Simulation summary

Formula; Space group; System; Theory; Ionization potential [eV]
MgAl2GeO6; C2/c; (110) surface, 12.5 Å film; HISS; 8.19
V3Se4; P63/m; (0001)-oriented surface, 8.3-Å-thick slab; DFT (r2SCAN); 4.79